Computed values

Formula & Symmetry & Functional & K$_{0}$ [GPa] \\
\hline
Ga8 S4 Se3 Te1 & Cm & MACE-MPA-0+D3(BJ) (machine-learned potential) & 37 \\